formula & space group & system & functional & remark & result \\
\hline
4H-SiC & P63mc & Ni on Si's site, 4H polytype, charge 0, spin 1, on the hexagonal site of Si, about Cs symmetry, nucleus: C with 3 Si at 1.86 Å and 1 Ni at 1.97 Å, 1.97 Å from the atom with the most spin & PBEsol on HSE06 geometries & - & carbon-13 contact hyperfine coupling 25.0 MHz; axial component b of the carbon-13 hyperfine tensor (A∥ = a + 2b) 9.59 MHz; site spin magnetisation (Voronoi-cell integration) 0.231 electrons \\
cubic diamond (C) & - & fluorine substitutional (FC), charge +2, spin 1/2, about C3v symmetry, nucleus: C with 4 C at 1.53 to 1.55 Å, 2.53 Å from the atom with the most spin, mean of 3 alike, the lower in isotropic coupling's size of 2 such & r²SCAN on HSE06 geometries & in a test radical the isotropic part was over 25% off the all-electron value & carbon-13 contact hyperfine coupling 10.5 MHz; axial component b of the carbon-13 hyperfine tensor (A∥ = a + 2b) 1.00 MHz \\
α-quartz SiO2 & P3221 & C on O's site next to C on Si's site, charge -1, spin 1/2, about C1 symmetry, nucleus: C with 3 O at 1.39 to 1.42 Å and 1 C at 1.50 Å, part of the defect, 1.5 Å from the atom with the most spin & HSE06 & this charge is never the stable one & carbon-13 contact hyperfine coupling -30.2 MHz; axial component b of the carbon-13 hyperfine tensor (A∥ = a + 2b) 1.60 MHz; site spin magnetisation (Voronoi-cell integration) 0.008 electrons; s-orbital spin population in the atom's PAW sphere -0.004 electrons; PAW-sphere p spin population of the atom -0.012 electrons \\